Computed values

r²SCAN ΔSCF on r²SCAN+rVV10 geometries predicts that an F atom (bonded to W; F-W 1.82 Å) of intact adsorbed WF6 on fluorinated monoclinic HfO2(-111), with 18.3 F per nm² (coverage 0.76 per nm²) (remark: not checked against measurements; the surface is metastable, as it has a lower form; a bond of the surface opens; less sure, as electrons probably drifted into a level that the hole pulls down) has a core-level F 1s binding-energy shift (relative to F bonded to W in gaseous WF6) of 0.44 eV and a final-state (screening) part of the F 1s shift (relative to F bonded to W in gaseous WF6) of -0.98 eV.